First-principles data

monoclinic Rb₂Li₂SiO₄ [C2/m]
functional: MACE-MPA-0 (machine-learned potential)
energy of formation: -1.89 eV per atom

rhombohedral La₂IrNi [R3m]
functional: vdW-DF2
remark: doubtful
mean Fermi velocity: 1.985 10⁵ m/s